## rock-salt magnesia, magnesium divacancy, charge -2, spin 1, about D2h symmetry, nucleus: Mg with 6 O at 2.04 to 2.16 Å, 2.11 Å from the atom with the most spin, mean of 4 alike
r2SCAN on HSE06 geometries results
remark: the isotropic part lacks core polarization
isotropic ²⁵Mg hyperfine coupling a: 1.28 MHz
axial ²⁵Mg hyperfine coupling b (A∥ = a + 2b): -0.11 MHz